[r²SCAN+rVV10] triclinic C18H12F4MnN2O6 (space group P-1, #2): electrons per atom (filled shells, C 2p) = 2.4, band centre from the valence band top (filled shells, C 2p) = -6.35 eV, electrons per atom (filled shells, O 2p) = 4.8, band centre from the valence band top (filled shells, O 2p) = -5.17 eV, electrons per atom (filled shells, F 2p) = 5.0, band centre from the valence band top (filled shells, F 2p) = -7.35 eV